First-principles data

## hexagonal Pb3CuY5 (#193)
r²SCAN results
average Y Bader charge: 1.51 e
average Cu Bader charge: -1.33 e
average Pb Bader charge: -2.08 e